{"compound": "2H-WS2 (P63/mmc) with Mn on 4.17% of the W sites (7.7×10²⁰ cm⁻³)", "system": "bulk layered crystal, periodic array of neutral dopants, at the undoped r2SCAN+rVV10 lattice, site symmetry mm2, no spin-orbit coupling", "method": "r2SCAN on r2SCAN+rVV10 geometries", "remark": "not checked against measurements; another form is close in energy, and other methods may prefer it", "conduction valley energy at k = K + 0.25(H − K) relative to the CBM in the undoped host [eV]": 0.169, "doping-induced change in the separation from the CB minimum of the conduction valley at 0.25 of the way from K to H [eV]": -0.045}
{"compound": "hexagonal 2H-WSe2 (P63/mmc) with W sites 4.17% occupied by Ru (6.7×10²⁰ dopants/cm³)", "system": "bulk layered crystal, periodic array of neutral dopants, at the undoped r2SCAN+rVV10 lattice, site symmetry mm2, no spin-orbit coupling", "method": "LAK on r2SCAN+rVV10 geometries", "remark": "not checked against measurements; another form is close in energy, and other methods may prefer it", "conduction valley energy at k = K + 0.25(H − K) relative to the CBM in the undoped host [eV]": 0.263, "doping-induced change in the separation from the CB minimum of the conduction valley at 0.25 of the way from K to H [eV]": 0.035, "K valley depth below the valence band maximum (undoped host) [eV]": 0.222, "Δ depth of the K valence valley below the valence band edge, doped vs. undoped [eV]": -0.035}
{"compound": "hexagonal 2H-WS2 (P63/mmc) with W sites 4.17% occupied by Mo (7.7×10²⁰ dopants/cm³)", "system": "bulk layered crystal, periodic array of neutral dopants, at the undoped r2SCAN+rVV10 lattice, no spin-orbit coupling", "method": "r2SCAN on r2SCAN+rVV10 geometries", "remark": "not checked against measurements", "conduction valley energy at k = K + 0.25(H − K) relative to the CBM in the undoped host [eV]": 0.168, "doping-induced change in the separation from the CB minimum of the conduction valley at 0.25 of the way from K to H [eV]": 0.006}